At the r2SCAN level, hexagonal Rh3HoB2 (#191) shows a rigidity modulus of 115 GPa, an elastic modulus of 295 GPa, a ν of 0.29, a calculated density of 10.6 g/cm^3, a bulk modulus of 229 GPa and an elastic anisotropy (universal index) of 0.24.